Q: What does r2SCAN+rVV10 give for a shorted metal-ferroelectric-metal structure of Pca2_1 Hf₀.₅Zr₀.₅O₂(001) with Ti-terminated TiN(111) as top and bottom electrodes (8 cation planes thick, ordered alloy, rock-salt TiN strained to fit the film, abrupt single-domain model, polarization counted from cubic fluorite, with Ta in place of all the outermost cations and 1/2 O added for each outermost cation at its top interface, polarized away from the top interface, at the interface that the polarization points toward) (remark: not checked against measurements; the film became distorted at an interface; the film reconstructed here)?
A: The areal density of contacts from the film's O to the electrode's Ti is 22.7 per nm², the shortest length of contacts from the film's O to the electrode's Ti is 2.08 Å, the mean length of contacts from the film's O to the electrode's Ti is 2.18 Å, the areal density of contacts from the film's Hf to the electrode's Ti is 11.4 per nm², the shortest length of contacts from the film's Hf to the electrode's Ti is 2.87 Å and the mean length of contacts from the film's Hf to the electrode's Ti is 3.19 Å.